DFT results

Q: What does r²SCAN give for La2MgPd3Sn4 (space group P-4m2)?
A: The ΔH_f is -0.81 eV per atom.